Computed values

InGaScAlO6 in #8, -1.2% biaxial strain parallel to (001)
functional: MACE-MPA-0 (machine-learned potential)
strain-induced change in total energy: 3.217 meV atom⁻¹
average in-plane stress (tensile positive): -3.567 GPa

GeSi5 in P3m1
functional: GFN1-xTB (tight binding)
shear modulus (VRH average): 44.38 GPa
E_VRH: 113.0 GPa
second-order elastic constant C11: 149.2 GPa
second-order elastic constant C12: 53.86 GPa
second-order elastic constant C13: 46.13 GPa
second-order elastic constant C33: 156.5 GPa

CsCl-type cobalt monosilicide in #221
functional: GGA-PBE
magnetic moment per atom: 0.28 μB/atom

GeSi4 in #166, [1-100] axis strained by +1.5%, remaining dimensions unchanged
functional: Tersoff (force field)
strain-induced change in total energy: 2.526 meV atom⁻¹
axial stress under uniaxial loading (tensile positive): 2.585 GPa